DFT results

crystal	symmetry	method	result
Pd5LaCaAs2	#123	r²SCAN	electron occupation of the 4s subshell per arsenic atom 1.5; occupied As 4s band center relative to the Fermi level -12.04 eV; electron occupation of the 4p subshell per arsenic atom 3.6; occupied As 4p band center relative to the Fermi level -4.30 eV
C15H20N2O2	C2	r2SCAN+rVV10	DOS effective mass md* of the conduction band 7.1 m_e; 300 K effective density of conduction-band states NC 4.8e+20 per cm³; energy separation between the two lowest conduction bands 0.11 eV; hole mass 25 m_e; m*_DOS,h 12 m_e; effective density of states at the valence band edge at 300 K 1e+21 per cm³